Calculated properties

Al<sub>5</sub>Co<sub>2</sub>MnPtCu (Pm, no. 6) by DFT-PBEsol → mean distance from the Cu site to its 14 nearest neighbours 2.712 Å
TeSe (C2, no. 5) by DFT-PBEsol (remark: doubtful: the gap is so narrow that the bands may be crossed or inverted) → computed smallest direct gap 0.107 eV; vs measured: Se0.5Te0.5 (alloy, P3121): optical gap 0.75 eV (approximate, nominal composition, optical absorption)
ordered NaAlSi<sub>0.5</sub>Sn<sub>0.5</sub> (P4mm, no. 99) by PET-OMat-S (machine-learned potential) → energy of formation -0.11 eV/atom
ordered Ga<sub>0.25</sub>Al<sub>0.75</sub>P<sub>0.75</sub>As<sub>0.25</sub> (R3m, no. 160), +2% [0001] uniaxial strain by DFT-PBEsol → computed band gap 1.19 eV
Ag<sub>3</sub>In<sub>3</sub>SnSb (Pm, no. 6), under biaxial strain of -1.2% in the (010) plane by r2SCAN+rVV10 → computed band gap 0.00 eV
cadmium metasilicate (C2/m, no. 12) by DFT-PBE → lattice constant a 13.90 Å, lattice constant b 2.995 Å, lattice constant c 6.068 Å, density 4.986 g/cm³, mean distance to the nearest neighbour 1.758 Å, β of the conventional cell 96.56 °; vs measured: CdSiO3 (monoclinic, P21/c): density 5.1 g/cm³ (298 K)
NbTe2, sheet by DFT (r2SCAN) → work function 4.74 eV
L12 VPd<sub>3</sub> by SCAN (remark: not the ground state) → energy of formation -0.30 eV/atom